At the r2SCAN meta-GGA level, Cl substituting for Al at the coincidence interface of NiAl(110) with bcc Ta(110) (one solute atom per 0.70 nm², matched at 2:3 surface cells, rotated by 0°, Ta strained by 0.1% and 0.1%) (remark: not checked against measurements; an idealized interface, with no sites tried inside the Ta; the conductor would break within itself first) shows a free-surface segregation energy from a substitutional site in bulk NiAl (negative if bound) (solute on the Ta fracture surface) of -5.14 eV.